Calculations on La5Ag4Sn intermetallic (#123) with AM05 yield a density of states within about 0.2 eV of the Fermi level of 1.133 states/eV per atom.
With DFT-HSE06, we obtain for calcium platinum antimonide (CaPtSb2) (#129) (same cell size and shape as CaNiSb2) a density of states within about 0.2 eV of the Fermi level of 0.319 states/eV per atom.
With r2SCAN+rVV10, we obtain for Rh4Zn3Sn intermetallic (#139) a density of states within about 0.2 eV of the Fermi level of 0.295 states/eV per atom.
Calculations on TiTaCo intermetallic (#69) ((010) biaxial strain, ε = +4.5%) with DFT-r2SCAN yield a density of states within about 0.2 eV of the Fermi level of 1.139 states/eV per atom, an energy relative to the unstrained cell of 40.51 meV/atom and a mean in-plane stress, positive in tension of 9.541 GPa.
With LAK, we obtain for h-PRuZr (#189) (remark: doubtful: the average over energy may be far from the value at the Fermi level itself, and can even change the other way) a density of states within about 0.2 eV of the Fermi level of 0.593 states/eV per atom.
With WC, we obtain for magnesium scandium tungsten oxide (Mg2ScWO6) (#146) a density of states within about 0.2 eV of the Fermi level of 0.659 states/eV per atom.
Calculations on alpha-Ti (P63/mmc) with SG4 (remark: doubtful: the average over energy may be far from the value at the Fermi level itself, and can even change the other way) yield a density of states within about 0.2 eV of the Fermi level of 1.120 states/eV per atom.
Calculations on OTeZr (#186) with r2SCAN+D3(BJ) yield a density of states within about 0.2 eV of the Fermi level of 0.208 states/eV per atom.
With HISS, we obtain for Co3PdNi2 intermetallic (#38) a density of states within about 0.2 eV of the Fermi level of 0.323 states/eV per atom, a spin polarisation near the Fermi level of -40.51 % and a largest spin moment on one atom of 2.311 μB.
Calculations on tin lead silicide (Sn2Pb3Si3) (#38) ((001) biaxial strain, ε = -1.5%) with TM (remark: doubtful: the k-mesh, or the interpolation on it, may be too coarse) yield a density of states within about 0.2 eV of the Fermi level of 0.140 states/eV per atom.
With DFT-r2SCAN, we obtain for lanthanum titanium aluminum oxide (LaTiAl2O6) (#164) (same cell size and shape as LaLuAl2O6) a density of states within about 0.2 eV of the Fermi level of 0.396 states/eV per atom, a spin polarisation near the Fermi level of 100 % and a largest spin moment on one atom of 0.922 μB.
With PBEsol+SOC, we obtain for Fe4NiGa2 intermetallic (#166) ((0001) biaxial strain, ε = +1.5%) a density of states within about 0.2 eV of the Fermi level of 0.520 states/eV per atom, a largest spin moment on one atom of 2.209 μB and a largest orbital moment on one atom, in size of 0.054 μB.